Computed values

[r2SCAN+rVV10] ZnEt2 adsorbed on bare tetragonal SrTiO3(001), TiO2-ended, coverage 0.83 per nm², intact (remark: the real surface's reconstruction is left out; at best metastable, as a reacted form is lower in r2SCAN+rVV10): shortest C(adsorbate)-Ti(surface) bond length = 2.61 angstrom, shortest H(adsorbate)-Ti(surface) bond length = 2.19 angstrom, shortest Zn(adsorbate)-O(surface) bond length = 1.95 angstrom, largest Δd(Zn-C) on adsorption = 0.066 angstrom